Simulation summary

| Compound | Case | Functional | Remark | Δω_harm (²⁸Si→³⁰Si at defect Si) [cm^-1] |
|---|---|---|---|---|
| AlAs | silicon-tellurium pair (Si_Al–Te_As), charge 0, C3v symmetry, local vibrational mode: the highest of 3, 2-fold degenerate, in a phonon gap | r2SCAN | its lab check passed, but had no case like this | -3.1 |